Calculated properties

- β-SnSe (space group Cmcm), -1.5% biaxial strain in the (001) plane: AK13 orientationally averaged effective hole mass (harmonic average) 0.150 m0; vs experiment: unstrained SnSe (orthorhombic, distorted NaCl, Pnma): hole mass 0.15 m_e
- monoclinic SnZnGeO5 (space group C2/c): HLE17 orientationally averaged effective hole mass (harmonic average) 2.723 m0
- monoclinic In8N2AsP3Sb2 (space group C2): LMBJ orientationally averaged effective hole mass (harmonic average) 0.104 m0
- monoclinic Ca2GeS4 (space group P2_1/m): TASK orientationally averaged effective hole mass (harmonic average) 0.814 m0
- rhombohedral CS14 (space group R-3m), under 6 GPa pressure: DFT (LDA) (remark: doubtful) orientationally averaged effective hole mass (harmonic average) 1.067 m0
- monoclinic Bi2Sc2Sb2Te9 (space group Cm), under 1 GPa pressure: r²SCAN+D3(BJ) orientationally averaged effective hole mass (harmonic average) 0.216 m0
- beta-NaFeO2-type zinc germanium nitride, uniaxial ε_[001] = +2%, ε_⊥ = 0: DFT-PBEsol orientationally averaged effective hole mass (harmonic average) 0.468 m0, ΔE vs. the undeformed cell 4.952 meV/atom, σ (uniaxial, tension positive) 7.149 GPa
- monoclinic C2F3N (space group P2_1/c), under 1.5 GPa pressure: HISS+SOC (remark: doubtful) orientationally averaged effective hole mass (harmonic average) 5.964 m0
- rhombohedral Zn5S3Se2 (space group R3m): mBJ orientationally averaged effective hole mass (harmonic average) 0.564 m0
- rhombohedral Mg2Cd3Te5 (space group R3m), biaxial ε_∥ = +1.6%, (0001) plane: DFT (LDA) orientationally averaged effective hole mass (harmonic average) 0.262 m0
- trigonal Ti3Sr2BaO9 (space group P-3m1), biaxial ε_∥ = +2.4%, (0001) plane: mBJ orientationally averaged effective hole mass (harmonic average) 1.469 m0
- rhombohedral SrAsH (space group R3m), biaxial ε_∥ = -1.5%, (0001) plane: DFT-PBEsol orientationally averaged effective hole mass (harmonic average) 0.229 m0, optical transition energy (median) 3.585 eV, ΔE vs. the undeformed cell 2.386 meV/atom, average of the two in-plane principal stresses (tension taken as positive) -1.169 GPa
- cubic perovskite barium zirconate, biaxial ε_∥ = -1%, (110) plane: TM (remark: doubtful) orientationally averaged effective hole mass (harmonic average) 1.242 m0
- orthorhombic dichlorodifluoromethane (CCl2F2) (space group Fdd2): rev-vdW-DF2 (remark: doubtful) orientationally averaged effective hole mass (harmonic average) 7.787 m0
- orthorhombic TaAl2PO8 (space group Cmmm), under 6 GPa pressure: DFT-PBEsol orientationally averaged effective hole mass (harmonic average) 1.779 m0
- rhombohedral BiScS3 (space group R3c), biaxial ε_∥ = -1%, (0001) plane: SCAN+rVV10 orientationally averaged effective hole mass (harmonic average) 0.981 m0
- monoclinic In2CuNaSe2Te2 (space group C2): DFT (LDA) orientationally averaged effective hole mass (harmonic average) 0.149 m0
- rhombohedral BiSn2LaO6 (space group R-3): DFT-r2SCAN orientationally averaged effective hole mass (harmonic average) 1.700 m0
- La2CrAlO6 (space group P4/mmm): AM05 (remark: not the ground state) orientationally averaged effective hole mass (harmonic average) 1.747 m0, highest spin moment of any atom 2.610 μ_B
- monoclinic C8H32B6CrO2 (space group P2_1/c), under 6 GPa pressure: DFT-PBEsol (remark: not the ground state; doubtful: the run may have ended in a false, metastable or unconverged electronic or spin state) orientationally averaged effective hole mass (harmonic average) 7.090 m0, highest spin moment of any atom 1.784 μ_B
- orthorhombic indium oxide (In2O3) (space group Cmc2_1), biaxial ε_∥ = -3%, (001) plane: DFT-PBEsol (remark: doubtful) orientationally averaged effective hole mass (harmonic average) 2.336 m0
- monoclinic Pt2SnZrSe8 (space group C2/m): r²SCAN+rVV10 orientationally averaged effective hole mass (harmonic average) 0.482 m0, configurational energy (P2/m ordering taken as zero) -17.00 meV/atom
- BaNiSe2O8 (space group R-3): MS0 (remark: doubtful) orientationally averaged effective hole mass (harmonic average) 3.027 m0
- C6Al2Cl10N2S4 (space group P-1), +2% uniaxial strain along [001]: r²SCAN+D4 (remark: doubtful) orientationally averaged effective hole mass (harmonic average) 3.451 m0
- triclinic In4SiGeS10 (space group P1): DFT-r2SCAN (remark: doubtful) orientationally averaged effective hole mass (harmonic average) 0.953 m0
- monoclinic InCdLiSe3 (space group Cm): rSCAN (remark: doubtful) orientationally averaged effective hole mass (harmonic average) 0.456 m0
- tetragonal Zn4Li10O9 (space group P4_2/nmc), biaxial ε_∥ = +1%, (001) plane: DFT-PBEsol orientationally averaged effective hole mass (harmonic average) 1.714 m0, ΔE vs. the undeformed cell 1.090 meV/atom, average of the two in-plane principal stresses (tension taken as positive) 1.839 GPa
- triclinic CoCdMgAs2O8 (space group P1), biaxial ε_∥ = -0.8%, (001) plane: DFT-r2SCAN (remark: doubtful) orientationally averaged effective hole mass (harmonic average) 5.165 m0
- trigonal Cd3Mg3Se4Te2 (space group P3m1): DFT-PBEsol orientationally averaged effective hole mass (harmonic average) 0.294 m0, G_H 14.15 GPa, Hill Young's modulus E_H 38.45 GPa, elastic modulus C11 69.08 GPa, elastic modulus C12 35.78 GPa
- delafossite YCuO2 (space group R-3m), +1% biaxial strain in the (0001) plane: DFT-r2SCAN (remark: doubtful) orientationally averaged effective hole mass (harmonic average) 2.890 m0
- monoclinic GaNa2I3 (space group C2/m), ordered C2/m structure: DFT-r2SCAN (remark: doubtful) orientationally averaged effective hole mass (harmonic average) 1.504 m0
- monoclinic Bi4Se7S (space group Cm): rev-vdW-DF2 orientationally averaged effective hole mass (harmonic average) 0.233 m0